First-principles data

orthorhombic ZrWO5 in No. 26 was studied in rev-vdW-DF2, where its calculated direct band gap equals 1.102 eV.
Within MS2, CaMgAsCl in Pmm2 is found to have a calculated direct band gap of 0.151 eV.